First-principles data

Task: estimate the r2SCAN+rVV10 result for I6In3K2Na (No. 12).
Answer: EFG tensor eigenvalue Vzz for K 0.31 ×10²¹ V/m², electric field gradient asymmetry η at the potassium nucleus 0.45, abs(CQ) for K 0.456 MHz, highest ν_NQR(K) 0.235 MHz, EFG tensor eigenvalue Vzz for Na -0.51 ×10²¹ V/m² and electric field gradient asymmetry η at the sodium nucleus 0.15

Task: estimate the r²SCAN result for BiInO8V2 (No. 164).
Answer: EFG tensor eigenvalue Vzz for Bi -32.0 ×10²¹ V/m², electric field gradient asymmetry η at the bismuth nucleus 0.00, abs(CQ) for Bi 326 MHz, highest ν_NQR(Bi) 54.4 MHz, EFG tensor eigenvalue Vzz for In -8.08 ×10²¹ V/m² and electric field gradient asymmetry η at the indium nucleus 0.00

Q: What does r²SCAN give for La6Pt4Sn (Cmcm)?
A: The EFG tensor eigenvalue Vzz for Sn is -8.66 ×10²¹ V/m² and the electric field gradient asymmetry η at the tin nucleus is 0.25.

Task: estimate the r²SCAN result for CuOSeY (No. 129).
Answer: EFG tensor eigenvalue Vzz for O 0.94 ×10²¹ V/m², electric field gradient asymmetry η at the oxygen nucleus 0.00, abs(CQ) for O 0.583 MHz, highest ν_NQR(O) 0.175 MHz, EFG tensor eigenvalue Vzz for Se 2.40 ×10²¹ V/m² and electric field gradient asymmetry η at the selenium nucleus 0.00

Task: estimate the r²SCAN result for AgBrF8Rb2 (No. 71).
Answer: EFG tensor eigenvalue Vzz for Br -159 ×10²¹ V/m², electric field gradient asymmetry η at the bromine nucleus 0.01, abs(CQ) for Br 1187 MHz and highest ν_NQR(Br) 594 MHz

Q: What does r²SCAN give for Ag4As3SbSr2 (No. 115)?
A: The EFG tensor eigenvalue Vzz for Sr is 2.44 ×10²¹ V/m², the electric field gradient asymmetry η at the strontium nucleus is 0.06, the abs(CQ) for Sr is 18.0 MHz, the highest ν_NQR(Sr) is 2.99 MHz, the EFG tensor eigenvalue Vzz for Sb is -27.1 ×10²¹ V/m² and the electric field gradient asymmetry η at the antimony nucleus is 0.00.

Q: What does r2SCAN+rVV10 give for BaFGaSb (No. 129)?
A: The EFG tensor eigenvalue Vzz for Ba is 7.04 ×10²¹ V/m², the electric field gradient asymmetry η at the barium nucleus is 0.00, the abs(CQ) for Ba is 40.2 MHz, the highest ν_NQR(Ba) is 20.1 MHz, the EFG tensor eigenvalue Vzz for Ga is -1.95 ×10²¹ V/m² and the electric field gradient asymmetry η at the gallium nucleus is 0.00.

Task: estimate the r²SCAN result for Ge2LaRhZn (No. 119).
Answer: EFG tensor eigenvalue Vzz for Zn -0.15 ×10²¹ V/m², electric field gradient asymmetry η at the zinc nucleus 0.00, abs(CQ) for Zn 0.449 MHz, highest ν_NQR(Zn) 0.135 MHz, EFG tensor eigenvalue Vzz for Ge 7.25 ×10²¹ V/m² and electric field gradient asymmetry η at the germanium nucleus 0.57

Q: What does r²SCAN give for CeF6Pd (No. 163)?
A: The EFG tensor eigenvalue Vzz for F is 8.41 ×10²¹ V/m² and the electric field gradient asymmetry η at the fluorine nucleus is 0.17.

Task: estimate the r²SCAN result for Ba3LaNb3O12 (No. 160).
Answer: EFG tensor eigenvalue Vzz for La -4.78 ×10²¹ V/m², electric field gradient asymmetry η at the lanthanum nucleus 0.00, abs(CQ) for La 23.8 MHz and highest ν_NQR(La) 5.10 MHz

Q: What does r²SCAN give for AsBaO6Te (No. 149)?
A: The EFG tensor eigenvalue Vzz for Ba is -12.8 ×10²¹ V/m², the electric field gradient asymmetry η at the barium nucleus is 0.00, the abs(CQ) for Ba is 72.8 MHz, the highest ν_NQR(Ba) is 36.4 MHz, the EFG tensor eigenvalue Vzz for As is 0.44 ×10²¹ V/m² and the electric field gradient asymmetry η at the arsenic nucleus is 0.00.

Task: estimate the r²SCAN result for Hf2TiZn5 (No. 139).
Answer: EFG tensor eigenvalue Vzz for Hf 8.33 ×10²¹ V/m², electric field gradient asymmetry η at the hafnium nucleus 0.00, abs(CQ) for Hf 679 MHz, highest ν_NQR(Hf) 145 MHz, EFG tensor eigenvalue Vzz for Ti -3.12 ×10²¹ V/m² and electric field gradient asymmetry η at the titanium nucleus 0.00

Q: What does r²SCAN give for AlAu3Ba2Zn4 (No. 115)?
A: The EFG tensor eigenvalue Vzz for Ba is 0.80 ×10²¹ V/m², the electric field gradient asymmetry η at the barium nucleus is 0.36, the abs(CQ) for Ba is 4.54 MHz, the highest ν_NQR(Ba) is 2.32 MHz, the EFG tensor eigenvalue Vzz for Al is -1.93 ×10²¹ V/m² and the electric field gradient asymmetry η at the aluminum nucleus is 0.00.

Q: What does r²SCAN give for Sc2TiInC (P4/mmm)?
A: The EFG tensor eigenvalue Vzz for Sc is -9.09 ×10²¹ V/m², the electric field gradient asymmetry η at the scandium nucleus is 0.14, the abs(CQ) for Sc is 48.4 MHz, the highest ν_NQR(Sc) is 10.3 MHz, the EFG tensor eigenvalue Vzz for Ti is -14.0 ×10²¹ V/m² and the electric field gradient asymmetry η at the titanium nucleus is 0.02.

Q: What does r2SCAN+U+rVV10 give for Rb2BaMnI6 (R-3)?
A: The EFG tensor eigenvalue Vzz for Rb is 1.92 ×10²¹ V/m², the electric field gradient asymmetry η at the rubidium nucleus is 0.00, the abs(CQ) for Rb is 6.20 MHz, the highest ν_NQR(Rb) is 3.10 MHz, the EFG tensor eigenvalue Vzz for Ba is 3.80 ×10²¹ V/m² and the electric field gradient asymmetry η at the barium nucleus is 0.00.

Q: What does r2SCAN+rVV10 give for C9H4N3OSTl (No. 14)?
A: The EFG tensor eigenvalue Vzz for Tl is 9.81 ×10²¹ V/m², the electric field gradient asymmetry η at the thallium nucleus is 0.89, the EFG tensor eigenvalue Vzz for O is -19.0 ×10²¹ V/m², the electric field gradient asymmetry η at the oxygen nucleus is 0.97, the abs(CQ) for O is 11.8 MHz and the highest ν_NQR(O) is 3.13 MHz.

Q: What does r2SCAN+rVV10 give for AsRbS3Tl (No. 12)?
A: The EFG tensor eigenvalue Vzz for As is 3.16 ×10²¹ V/m², the electric field gradient asymmetry η at the arsenic nucleus is 0.77, the abs(CQ) for As is 23.7 MHz and the highest ν_NQR(As) is 13.0 MHz.

Task: estimate the r2SCAN+rVV10 result for Ag2Cl5Zn (No. 15).
Answer: EFG tensor eigenvalue Vzz for Zn -1.41 ×10²¹ V/m², electric field gradient asymmetry η at the zinc nucleus 0.93, abs(CQ) for Zn 4.15 MHz and highest ν_NQR(Zn) 1.11 MHz

Task: estimate the r2SCAN+U+rVV10 result for Br3IV2 (No. 12).
Answer: EFG tensor eigenvalue Vzz for I -0.69 ×10²¹ V/m², electric field gradient asymmetry η at the iodine nucleus 0.66, abs(CQ) for I 11.5 MHz and highest ν_NQR(I) 3.23 MHz

Q: What does r²SCAN give for BiMgF5 (Immm)?
A: The EFG tensor eigenvalue Vzz for Bi is -35.6 ×10²¹ V/m², the electric field gradient asymmetry η at the bismuth nucleus is 0.98, the abs(CQ) for Bi is 363 MHz, the highest ν_NQR(Bi) is 55.4 MHz, the EFG tensor eigenvalue Vzz for Mg is -1.13 ×10²¹ V/m² and the electric field gradient asymmetry η at the magnesium nucleus is 0.99.

Task: estimate the r2SCAN+rVV10 result for EuP2Sn2 (No. 166).
Answer: EFG tensor eigenvalue Vzz for P -2.83 ×10²¹ V/m² and electric field gradient asymmetry η at the phosphorus nucleus 0.00

Q: What does r²SCAN give for Au12Cu3In (No. 123)?
A: The EFG tensor eigenvalue Vzz for In is 1.38 ×10²¹ V/m², the electric field gradient asymmetry η at the indium nucleus is 0.00, the abs(CQ) for In is 25.8 MHz and the highest ν_NQR(In) is 4.31 MHz.

Q: What does r²SCAN give for BiSc7 (No. 225)?
A: The EFG tensor eigenvalue Vzz for Bi is 0.00 ×10²¹ V/m².

Task: estimate the r2SCAN+rVV10 result for AgNa2Se4U (No. 10).
Answer: EFG tensor eigenvalue Vzz for Ag 2.01 ×10²¹ V/m² and electric field gradient asymmetry η at the silver nucleus 0.32

Q: What does r²SCAN give for AlIn6Mg12 (No. 148)?
A: The EFG tensor eigenvalue Vzz for In is 6.44 ×10²¹ V/m², the electric field gradient asymmetry η at the indium nucleus is 0.37, the abs(CQ) for In is 120 MHz, the highest ν_NQR(In) is 19.8 MHz, the EFG tensor eigenvalue Vzz for Al is 2.67 ×10²¹ V/m² and the electric field gradient asymmetry η at the aluminum nucleus is 0.00.

Task: estimate the r2SCAN+U result for CoF8K6 (No. 166).
Answer: EFG tensor eigenvalue Vzz for Co 9.11 ×10²¹ V/m², electric field gradient asymmetry η at the cobalt nucleus 0.00, abs(CQ) for Co 92.5 MHz and highest ν_NQR(Co) 19.8 MHz

Q: What does r²SCAN give for HfTiGe (P-62m)?
A: The EFG tensor eigenvalue Vzz for Hf is -8.13 ×10²¹ V/m², the electric field gradient asymmetry η at the hafnium nucleus is 0.80, the abs(CQ) for Hf is 663 MHz, the highest ν_NQR(Hf) is 132 MHz, the EFG tensor eigenvalue Vzz for Ti is 1.79 ×10²¹ V/m² and the electric field gradient asymmetry η at the titanium nucleus is 0.70.

Q: What does r2SCAN+U give for In3CrO6 (R-3)?
A: The EFG tensor eigenvalue Vzz for In is -5.54 ×10²¹ V/m², the electric field gradient asymmetry η at the indium nucleus is 0.50, the abs(CQ) for In is 103 MHz and the highest ν_NQR(In) is 16.9 MHz.

Q: What does r²SCAN give for Al5Ba2InSr3 (No. 187)?
A: The EFG tensor eigenvalue Vzz for Ba is -3.36 ×10²¹ V/m², the electric field gradient asymmetry η at the barium nucleus is 0.00, the abs(CQ) for Ba is 19.2 MHz, the highest ν_NQR(Ba) is 9.58 MHz, the EFG tensor eigenvalue Vzz for In is 4.67 ×10²¹ V/m² and the electric field gradient asymmetry η at the indium nucleus is 0.00.

Task: estimate the r²SCAN result for La2Pt3ZnP4 (P-4m2).
Answer: EFG tensor eigenvalue Vzz for La 3.69 ×10²¹ V/m², electric field gradient asymmetry η at the lanthanum nucleus 0.55, abs(CQ) for La 18.4 MHz, highest ν_NQR(La) 3.81 MHz, EFG tensor eigenvalue Vzz for Zn -2.57 ×10²¹ V/m² and electric field gradient asymmetry η at the zinc nucleus 0.00

Task: estimate the r²SCAN result for Al4ScV2 (No. 139).
Answer: EFG tensor eigenvalue Vzz for Sc 1.39 ×10²¹ V/m², electric field gradient asymmetry η at the scandium nucleus 0.00, abs(CQ) for Sc 7.39 MHz, highest ν_NQR(Sc) 1.58 MHz, EFG tensor eigenvalue Vzz for V -6.06 ×10²¹ V/m² and electric field gradient asymmetry η at the vanadium nucleus 0.00

Q: What does r²SCAN give for Eu3MgO9Ta2 (No. 164)?
A: The EFG tensor eigenvalue Vzz for Mg is -0.129 ×10²¹ V/m², the electric field gradient asymmetry η at the magnesium nucleus is 0.00, the abs(CQ) for Mg is 0.619 MHz, the highest ν_NQR(Mg) is 0.186 MHz, the EFG tensor eigenvalue Vzz for Ta is 2.26 ×10²¹ V/m² and the electric field gradient asymmetry η at the tantalum nucleus is 0.00.